Computed values

rVV10 gives C10H24As2O4 [C2/m] a lowest optical phonon frequency at Γ (imaginary shown as negative) of -174.5 1/cm.
PET-OMat-S+D3(BJ) (machine-learned potential) gives AsBrTe [C2/m, monoclinic] a lowest optical phonon frequency at Γ (imaginary shown as negative) of 48.13 1/cm.
DFT (PBEsol) predicts that Pb2Y [I41/amd, tetragonal] has a lowest optical phonon frequency at Γ (imaginary shown as negative) of 19.92 1/cm.
SevenNet-l3i5 (machine-learned potential) predicts that F6PdSr [R-3, rhombohedral] has a lowest optical phonon frequency at Γ (imaginary shown as negative) of 92.92 1/cm.